Computed values

[DFT-PBEsol] Y3AsS2 in P-3m1, (10-10) surface, 13.6 Å film: γ_surf = 1.34 J/m2
[DFT-PBEsol] Sr2PdCuAs4 in Amm2, (110) surface, 7.9 Å film: work function φ = 3.78 eV
[DFT (LDA)] tetragonal V2FeNiSn2 intermetallic in I-42d, tetragonal, neutral vacant Sn site, 24-atom supercell: total spin moment per cell = 2 Bohr magnetons, largest atomic spin magnetic moment = 1.427 Bohr magnetons
[optB88-vdW] orthorhombic barium tungsten oxide Ba2WO5 in Pnma, orthorhombic, Mn-on-W substitution, substituted fraction x = 1/4 (remark: doubtful: it includes the strain energy of another functional's geometry): substitution energy = 4.85 eV
[PET-OMat-S (machine-learned potential)] monoclinic LuPdAu3 intermetallic in Cm, monoclinic: B_0 = 122 GPa
[DFT-r2SCAN] MAX-phase Ti2GaN, Sb-on-Ga substitution, substituted fraction x = 1/8: average DOS within approximately ±0.4 eV of the Fermi level = 0.440 states/eV per atom
[DFT-PBEsol] tetragonal Fe3Pt2Pd intermetallic in P4/mmm, tetragonal, (110)-oriented surface, 7.6 Å thick: γ_surf = 2.45 J/m2
[DFT-HSE06] paraelectric SnPS3, Se-on-P substitution, substituted fraction x = 1/8 (remark: doubtful: the cells may differ in a second way, such as a distortion that only some of them made, so their differences needn't come from the stated change): calculated maximum bandgap in the neighbourhood of the Fermi energy = 1.309 eV, calculated E_LUMO − E_HOMO = 1.113 eV
[HSEsol] trigonal indium tin chromium fluoride InSnCrF6 in P3, trigonal: magnetization M = 0.33 μB per atom
[DFT-r2SCAN] trigonal In6Ga6PN9As2 in P3m1, trigonal, dopant pair: middle: pair interaction energy (negative = attractive) = -0.371 eV
[PET-OMat-S (machine-learned potential)] tetragonal Ta6VFe intermetallic in I4/mmm, tetragonal: lowest q = 0 optical phonon frequency ν_opt (minus sign if imaginary) = 92.97 cm⁻¹
[DFT-PBEsol] rhombohedral La6RhCo intermetallic in R-3, rhombohedral: average DOS within approximately ±0.2 eV of the Fermi level = 1.135 states/eV per atom, Voigt–Reuss–Hill shear modulus = 14.30 GPa, VRH Young's modulus = 37.87 GPa, elastic modulus C11 = 54.88 GPa, elastic modulus C12 = 25.91 GPa, elastic modulus C13 = 24.67 GPa
[DFT-r2SCAN] La5Cu2Bi in I4/mcm, Sn substituting for Bi, 1 in 4: lattice parameter a = 8.397 angstrom, lattice parameter c = 13.57 angstrom, average bond length at the dopant site (10 nearest neighbors) = 3.458 angstrom, relative change in mean atomic volume = -0.340 %
[PET-OMat-S (machine-learned potential)] tetragonal YNi2Al2 intermetallic in I4/mmm, tetragonal: lowest q = 0 optical phonon frequency ν_opt (minus sign if imaginary) = 131.3 cm⁻¹
[DFT-PBEsol] SiGe in R3, Mg substituting for Si (site 3 of 4), 1 in 24: calculated E_LUMO − E_HOMO = 0.000 eV
[DFT-HSE06] monoclinic strontium tin oxide Sr6Sn2O in P2_1/c, monoclinic, neutral vacant Sr site (site 3 of 3), 36-atom supercell (remark: doubtful): total spin moment per cell = 2 Bohr magnetons
[DFT-r2SCAN] orthorhombic Cu5In intermetallic in Cmmm, orthorhombic, Ni-on-Cu substitution (site 1 of 3), substituted fraction x = 1/30: lattice parameter a = 3.756 angstrom, cell parameter along the b axis = 10.88 angstrom, lattice parameter c = 3.812 angstrom, average bond length at the dopant site (12 nearest neighbors) = 2.664 angstrom, relative change in mean atomic volume = -0.326 %
[DFT-HSE06] hexagonal calcium platinum phosphide CaPtP(11-20) slab in P-6m2, hexagonal, 22.1 Å thick: average DOS within approximately ±0.2 eV of the Fermi level = 0.372 states/eV per atom
[BEEF-vdW] tetragonal Mg5Rh4In intermetallic in P4/mmm, tetragonal, (110)-oriented surface, 8.8 Å thick: average DOS within approximately ±0.2 eV of the Fermi level = 0.619 states/eV per atom
[DFT-r2SCAN] Sr2PdAg in P21/m: average DOS within approximately ±0.2 eV of the Fermi level = 0.466 states/eV per atom
[DFT-HSE06] Rb2PdSe2 in Immm, Cs substituting for Rb, 1 in 16 (remark: doubtful: it includes the strain energy of another functional's geometry): substitution energy = 0.03 eV
[DFT-r2SCAN] Cu2Sb-type manganese aluminum germanide, Ga-on-Ge substitution, substituted fraction x = 1/8: substitution energy = -0.01 eV
[DFT-PBEsol] tetragonal Sc3Rh2Pt intermetallic in P4/mmm, tetragonal, (101)-oriented surface, 9.1 Å thick: γ_surf = 2.05 J/m2
[DFT-HSE06] zinc metasilicate ilmenite, Na-on-Zn substitution, substituted fraction x = 1/8: calculated maximum bandgap in the neighbourhood of the Fermi energy = 5.785 eV, calculated E_LUMO − E_HOMO = 0.104 eV, total spin moment per cell = 1 Bohr magnetons, largest atomic spin magnetic moment = 0.118 Bohr magnetons
[DFT-r2SCAN] triclinic Sr5PtAg2 intermetallic in P-1, triclinic: lattice parameter a = 7.573 angstrom, cell parameter along the b axis = 8.420 angstrom, lattice parameter c = 9.946 angstrom
[DFT-HSE06] orthorhombic Sc6NiZn5 intermetallic in Cmmm, orthorhombic, (010)-oriented surface, 6.9 Å thick: calculated bandgap energy = 0.00 eV
[rMS-RPBEl] monoclinic Sr3Ga3Al2 intermetallic in P2_1/m, monoclinic, neutral interstitial Sr, 32-site supercell, all Δμ = 0 relative to the elemental phases (remark: doubtful: it includes the strain energy of another functional's geometry): ΔE_f = 3.12 eV
[DFT-PBEsol] Mn5Si3-type Zr5Si3, Mn-on-Si substitution, substituted fraction x = 1/12: substitution energy = 3.13 eV
[MACE-MPA-0 (machine-learned potential)] monoclinic In2HfCl2Br4(001) slab in C2/m, monoclinic, 17.9 Å thick: γ_surf = 0.03 J/m2
[PET-OMat-S (machine-learned potential)] orthorhombic AgIn2SbTe2(110) slab in Cmc2_1, orthorhombic, 13.7 Å thick: γ_surf = 0.18 J/m2
[DFT-r2SCAN] orthorhombic ordered Cd0.5Zn0.5O(110) slab in Cmc2_1, orthorhombic, 9.1 Å thick (remark: doubtful: the cells may differ in a second way, such as a distortion that only some of them made, so their differences needn't come from the stated change): ionization energy = 5.78 eV
[DFT-r2SCAN] orthorhombic magnesium ruthenium arsenide MgRuAs in Pnma, orthorhombic, neutral N interstitial defect, 24-atom supercell: maximum atomic displacement in the host lattice = 0.323 angstrom